HSE06+D3(BJ) predicts that a sheet of PtTeSe$_4$ [#12] (3-layer) (remark: doubtful) has an electron affinity of 5.0 eV.
WC predicts that the TiSnS$_4$(110) surface [#74] (film 7.5 angstroms in thickness) has an electron affinity of 5.6 eV.
HSE06 predicts that the Ba$_2$SeH$_2$(10$\bar{1}$1) surface [#164] (film 6.9 angstroms in thickness) has an electron affinity of 1.3 eV.
rev-vdW-DF2 gives a sheet of Sb$_2$SeTe$_2$ [#12] (2-layer) an electron affinity of 4.8 eV.